Simulation summary

## omega-tungsten diboride, Ga$_{W}$ defect, substituted fraction x = 1/16
r2SCAN results
density of states within about 0.4 eV of the Fermi level: 0.261 states/eV per atom

## Sc8FeCu2 (C2/m)
r2SCAN results
density of states within about 0.4 eV of the Fermi level: 0.700 states/eV per atom